Within HSE06, a fluorine–hydrogen defect pair (F_O–H_i) in α-quartz GeO2 (space group P3121) (lowest-energy configuration for each charge state) (remark: not checked against measurements) is found to have a lowest principal elastic dipole moment at charge 0 (positive sign: defect expands the lattice) of -2.0 eV, a median of the three elastic dipole tensor eigenvalues for the defect with charge 0 (positive when the crystal tends to expand) of 2.5 eV and a highest principal component of the elastic dipole tensor, P_max (charge state 0, positive for expansion of the host) of 10.6 eV.
A boron–boron defect pair (BC–BSi) in 4H-SiC (lowest-energy configuration for each charge state) was studied in r²SCAN (remark: not checked against measurements), where its lowest principal elastic dipole moment at charge 0 (positive sign: defect expands the lattice) equals -1.9 eV, its median of the three elastic dipole tensor eigenvalues for the defect with charge 0 (positive when the crystal tends to expand) equals 0.6 eV and its highest principal component of the elastic dipole tensor, P_max (charge state 0, positive for expansion of the host) equals 1.2 eV.
A vacancy of N next to a vacancy of Si in Si2N2O (space group Cmc21) (in its lowest form at each charge) was studied in HSE06 (remark: the supercell may bias an open shell's anisotropy; not checked against measurements), where its lowest principal elastic dipole moment at charge 0 (positive sign: defect expands the lattice) equals -43.7 eV, its median of the three elastic dipole tensor eigenvalues for the defect with charge 0 (positive when the crystal tends to expand) equals -0.7 eV and its highest principal component of the elastic dipole tensor, P_max (charge state 0, positive for expansion of the host) equals 0.8 eV.
Within r²SCAN, lutetium at the hafnium position (LuHf) in polar orthorhombic HfO2 (space group Pca21) (lowest-energy configuration for each charge state) (remark: not checked against measurements) is found to have a P_min (q = -1, E_F at VBM), lowest principal value of the elastic dipole tensor P_ij (P > 0 for expansion) of 4.7 eV, a median eigenvalue of P_ij for q = -1 and E_F = E_v (positive = lattice expansion) of 7.5 eV and a largest principal value of the elastic dipole tensor in charge state -1 with the Fermi level at the VBM (positive for lattice expansion) of 9.9 eV.
An argon interstitial (Ar_i) in c-In2O3 (in the most stable geometry along its diffusion pathway) was studied in r²SCAN (remark: not checked against measurements), where its lowest principal elastic dipole moment at charge 0 (positive sign: defect expands the lattice) equals 11.1 eV, its median of the three elastic dipole tensor eigenvalues for the defect with charge 0 (positive when the crystal tends to expand) equals 28.2 eV and its highest principal component of the elastic dipole tensor, P_max (charge state 0, positive for expansion of the host) equals 28.2 eV.
Within r²SCAN, S on Ti's site in C54 TiSi2 (space group Fddd) (remark: not checked against measurements) is found to have a minimum principal component of the elastic dipole tensor (positive = expansive) of 6.0 eV, a middle principal value of the elastic dipole tensor P_ij (positive = expands the crystal) of 10.2 eV and a largest principal value of the elastic dipole tensor (positive for lattice expansion) of 10.7 eV.
Within DD-r2SCAN, a carbon–hydrogen defect pair (C_As–H_i) in GaAs (lowest-energy configuration for each charge state) is found to have a lowest principal elastic dipole moment at charge 0 (positive sign: defect expands the lattice) of -7.9 eV, a median of the three elastic dipole tensor eigenvalues for the defect with charge 0 (positive when the crystal tends to expand) of -7.9 eV and a highest principal component of the elastic dipole tensor, P_max (charge state 0, positive for expansion of the host) of -0.1 eV.
A nitrogen–vacancy defect pair (NO–VO) in alpha-Al2O3 (lowest-energy configuration for each charge state) was studied in DD-r2SCAN (remark: not checked against measurements), where its P_min (q = +1, E_F at VBM), lowest principal value of the elastic dipole tensor P_ij (P > 0 for expansion) equals 0.7 eV, its median eigenvalue of P_ij for q = +1 and E_F = E_v (positive = lattice expansion) equals 7.2 eV and its largest principal value of the elastic dipole tensor in charge state +1 with the Fermi level at the VBM (positive for lattice expansion) equals 15.8 eV.